{"compound": "Ca₂GaPt₂Zn₃", "space_group": "Cm", "method": "r2SCAN", "shortest Pt–Ga distance [angstrom]": 2.57, "shortest Pt–Zn distance [angstrom]": 2.57, "shortest Ca–Pt distance [angstrom]": 2.87}
{"compound": "Ag₂GdO₄Tm", "space_group": "P3̄m1", "method": "r2SCAN", "shortest Ag–O distance [angstrom]": 2.06, "shortest Tm–O distance [angstrom]": 2.25, "shortest Gd–O distance [angstrom]": 2.30}
{"compound": "C₃NbV₅", "space_group": "C2/m", "method": "r2SCAN", "shortest V–C distance [angstrom]": 1.98, "shortest Nb–C distance [angstrom]": 2.07}
{"compound": "Au₄CaLaMg₂", "space_group": "R3̄m", "method": "r2SCAN", "shortest Mg–Au distance [angstrom]": 2.78, "shortest Ca–Au distance [angstrom]": 3.02, "shortest La–Au distance [angstrom]": 3.14}
{"compound": "La2Ru3Sn5", "space_group": "Ibam", "method": "r2SCAN", "shortest Ru–Sn distance [angstrom]": 2.62, "shortest La–Sn distance [angstrom]": 3.23}
{"compound": "CuRhS₂", "space_group": "R3̄m", "method": "r2SCAN", "shortest Cu–S distance [angstrom]": 2.13, "shortest Rh–S distance [angstrom]": 2.37}
{"compound": "BaP₂Pt₃", "space_group": "C2/m", "method": "r2SCAN", "shortest Pt–P distance [angstrom]": 2.32, "shortest Ba–Pt distance [angstrom]": 3.26}
{"compound": "FrNb₃O₈", "space_group": "Cmcm", "method": "r2SCAN", "shortest Nb–O distance [angstrom]": 1.74, "shortest Fr–O distance [angstrom]": 3.11}
{"compound": "RhPt2Au", "space_group": "P4/mmm", "method": "r2SCAN", "shortest Rh–Pt distance [angstrom]": 2.73, "nearest-neighbour spacing d(Au–Au) [angstrom]": 2.79}
{"compound": "Rb3UCl7", "space_group": "Cm", "method": "r²SCAN+U", "shortest U–Cl distance [angstrom]": 2.66, "shortest Rb–Cl distance [angstrom]": 3.18}
{"compound": "AuCsS₂Se", "space_group": "C2/c", "method": "r²SCAN+rVV10", "shortest Se–S distance [angstrom]": 2.25, "shortest Au–S distance [angstrom]": 2.30, "shortest Cs–S distance [angstrom]": 3.46}
{"compound": "B₂GeRh₅Zn₂", "space_group": "P4/mbm", "method": "r2SCAN", "shortest Rh–B distance [angstrom]": 2.14, "shortest Rh–Ge distance [angstrom]": 2.53, "shortest Zn–B distance [angstrom]": 2.63}